With optB88-vdW//rev-vdW-DF2, we obtain for Zn(C$_2$H$_5$)$_2$_ads + MoOF$_4$_ads → Zn(C$_2$H$_5$)$_2$F_ads + MoOF$_3$_ads over Mo(110) (remark: the same calculation in rev-vdW-DF2 missed its lab check; the barrier may be too low, as DFT didn't follow the whole path) an E$_a$ relative to separately adsorbed reactants of 0.30 eV.

Calculations on the reaction H$_2$* + Cl* → HCl* + H* on Si-terminated CoSi$_2$(111) with RPBE//rev-vdW-DF2 yield an E$_a$ relative to separately adsorbed reactants of 1.15 eV.

Calculations on Al(CH$_3$)* + H* → Al* + CH$_4$* on Al/Rh-terminated RhAl(110) with RPBE//rev-vdW-DF2 yield an E$_a$ relative to separately adsorbed reactants of 1.94 eV.

With optB88-vdW//rev-vdW-DF2, we obtain for the surface reaction CH$_2$CHCHCH$_2$* + O* ⟶ CH$_2$CHCCH$_2$* + OH* on the Rh(111) slab (remark: the same calculation in rev-vdW-DF2 missed its lab check) an E$_a$ relative to separately adsorbed reactants of 1.49 eV.

With r²SCAN+rVV10//rev-vdW-DF2, we obtain for the surface reaction CH$_2$CH(O)CHC* + O* ⟶ CHCH(O)CHC* + OH* on the Ir(111) slab (remark: the same calculation in rev-vdW-DF2 missed its lab check; a much lower path may exist) an E$_a$ relative to separately adsorbed reactants of 1.66 eV.

With RPBE//rev-vdW-DF2, we obtain for the reaction SiH4* + F* → SiH3* + HF* on W(110) (remark: probably too high; only an estimate, as no saddle converged) an E$_a$ relative to separately adsorbed reactants of 1.11 eV.

Calculations on the reaction of adsorbed Mo(NH$_2$)Cl$_4$ with adsorbed H to produce adsorbed Mo(NH$_2$)Cl$_3$ and HCl on the Mo/N-terminated (001) surface of β-Mo$_2$N with optB88-vdW//rev-vdW-DF2 (remark: the same calculation in rev-vdW-DF2 missed its lab check; only an estimate, as no saddle converged) yield an E$_a$ relative to separately adsorbed reactants of 1.69 eV.

With rev-vdW-DF2, we obtain for the surface reaction Si$_2$H$_6$* + I* ⟶ SiH$_3$SiH$_2$* + HI* on the Cu(111) slab (remark: this method missed its lab check; an adsorbate has partly split; close to its periodic image, so may depend on the cell's size; only an estimate, as no saddle converged) an E$_a$ relative to separately adsorbed reactants of 1.54 eV.

Calculations on the reaction Ru(Me-amd)2* + H* → Ru(Me-amd)* + HMe-amd* on Ru/Si-terminated CsCl-type RuSi(110) (HMe-amd: N,N'-dimethylacetamidine, Me-amd: N,N'-dimethylacetamidinate) with r²SCAN+rVV10//rev-vdW-DF2 (remark: the same calculation in rev-vdW-DF2 missed its lab check; the barrier may be far too high, as the path may not begin at the reactant's lowest pose; DFT didn't follow the whole path) yield an E$_a$ relative to separately adsorbed reactants of 2.21 eV.

With rev-vdW-DF2, we obtain for Al(CH$_3$)$_3$* + TiF$_4$* -> Al(CH$_3$)$_3$F* + TiF$_3$* on γ-TiAl(110) with Al termination (remark: this method missed its lab check; a much lower path may exist; only an estimate, as no saddle converged; further bonds break past the saddle) an E$_a$ relative to separately adsorbed reactants of 1.76 eV.

With optB88-vdW//rev-vdW-DF2, we obtain for the elementary step TaCl$_5$* + AlI$_2$* → TaCl$_4$* + AlClI$_2$* on Al-terminated Al$_3$Ta(110) (remark: the same calculation in rev-vdW-DF2 missed its lab check) an E$_a$ relative to separately adsorbed reactants of 0.09 eV.

With optB88-vdW//rev-vdW-DF2, we obtain for the reaction HCl* + O* → OH* + Cl* on Si-terminated NiSi$_2$(111) (remark: the same calculation in rev-vdW-DF2 missed its lab check; the path may rise further; only an estimate, as no saddle converged) an E$_a$ relative to separately adsorbed reactants of 0.05 eV.

Calculations on the surface reaction RuO$_3$(OH)* + H* ⟶ RuO$_3$* + H$_2$O* on the Ru(10$\bar{1}$1) slab with rev-vdW-DF2 (remark: this method missed its lab check; a bond is so stretched that an adsorbate may be little more than its pieces; the saddle is only one stage's, and another may be higher; the barrier may be far too high, as the path may not begin at the reactant's lowest pose; the path may not begin at the reactant's pose; DFT didn't follow the whole path) yield an E$_a$ relative to separately adsorbed reactants of 1.16 eV.

With rev-vdW-DF2, we obtain for the reaction between adsorbed Ni(acac)2 and one oxygen adatom on Ni(111) yielding surface-bound Ni(CH$_3$C(O)CHC(CH$_2$)O)(acac) and OH species (acac: acetylacetonate) (remark: this method missed its lab check; the barrier may be too low, as DFT didn't follow the whole path) an E$_a$ relative to separately adsorbed reactants of 0.85 eV.

Calculations on the reaction MoCl$_5$* + H* → MoCl$_4$* + HCl* on Si-terminated Mo$_5$Si$_3$(110) with optB88-vdW//rev-vdW-DF2 (remark: the same calculation in rev-vdW-DF2 missed its lab check; only an estimate, as no saddle converged; further bonds break past the saddle) yield an E$_a$ relative to separately adsorbed reactants of 2.26 eV.

Calculations on the reaction NH* + O* → OH* + N* on Si-terminated C49-TiSi2(021) (axes a < c < b) with r²SCAN+rVV10//rev-vdW-DF2 (remark: the same calculation in rev-vdW-DF2 missed its lab check; the barrier may be too low, as DFT didn't follow the whole path) yield an E$_a$ relative to separately adsorbed reactants of 1.09 eV.

With RPBE//rev-vdW-DF2, we obtain for the surface step AlH(CH$_3$)$_2$Cl* + Cu* ⟶ AlH(CH$_3$)Cl* + Cu(CH$_3$)* on θ-CuAl$_2$(001) terminated by Al (remark: an adsorbate has partly split; the surface itself rearranges; further bonds break past the saddle) an E$_a$ relative to separately adsorbed reactants of 0.91 eV.

Calculations on the reaction Ti(NH)F2* + H* → Ti(NH)F* + HF* on N/Ti-terminated TiN(100) with r²SCAN+rVV10//rev-vdW-DF2 (remark: the same calculation in rev-vdW-DF2 missed its lab check; freeing the products takes more than this barrier; a reactant or product has no intact minimum) yield an E$_a$ relative to separately adsorbed reactants of 2.00 eV.

With RPBE//rev-vdW-DF2, we obtain for the surface reaction C$_2$H$_4$* + O* ⟶ CH$_2$CH* + OH* on the Co(0001) slab an E$_a$ relative to separately adsorbed reactants of 1.22 eV.

Calculations on AlH(CH$_3$)$_2$Cl* + ScCl$_2$* → AlH(CH$_3$)Cl* + Sc(CH$_3$)Cl$_2$* on Al$_3$Sc(111) (Al/Sc termination) with RPBE//rev-vdW-DF2 (remark: the saddle is only one stage's, and another may be higher; the barrier may be too low, as DFT didn't follow the whole path; DFT didn't follow the whole path) yield an E$_a$ relative to separately adsorbed reactants of 0.63 eV.

Calculations on the elementary step TaI$_5$* + SiH$_3$* → TaI$_4$* + SiH$_3$I* on Si-terminated TaSi$_2$(10$\bar{1}$2) with RPBE//rev-vdW-DF2 (remark: close to its periodic image, so may depend on the cell's size; the barrier may be far too high, as the path may not begin at the reactant's lowest pose; further bonds break past the saddle) yield an E$_a$ relative to separately adsorbed reactants of 1.33 eV.

Calculations on SiH$_4$* + Cl* → SiH$_3$* + HCl* on the Si-terminated (10$\bar{1}$1) surface of hexagonal MoSi$_2$ with optB88-vdW//rev-vdW-DF2 (remark: the same calculation in rev-vdW-DF2 missed its lab check) yield an E$_a$ relative to separately adsorbed reactants of 1.86 eV.

Calculations on the elementary step Al(CH$_3$)$_2$Cl* + TiCl$_4$* → Al(CH$_3$)$_2$Cl$_2$* + TiCl$_3$* on Al-terminated Al$_3$Ti(110) with rev-vdW-DF2 (remark: this method missed its lab check; an adsorbate has partly split; close to its periodic image, so may depend on the cell's size) yield an E$_a$ relative to separately adsorbed reactants of 1.08 eV.

Calculations on the surface reaction IrCl₃(ads) + SiH₃(ads) → IrCl₂(ads) + SiH₃Cl(ads) on Si-terminated IrSi(011) (lattice parameters b < a < c) with rev-vdW-DF2 (remark: this method missed its lab check; a bond is so stretched that an adsorbate may be little more than its pieces; the path may rise further; the path may not begin at the reactant's pose; only an estimate, as no saddle converged; the top lies below the separated reactants or products) yield an E$_a$ relative to separately adsorbed reactants of -0.10 eV.